Simulation summary

Q: What does DFT (r2SCAN) give for Fe5Ge2 (R-3m)?
A: The density is 8.31 g/cm³, the energy above competing phases is 89 meV/atom, the cohesive energy is 4.42 eV/atom and the states at Fermi level is 0.72 per eV per atom.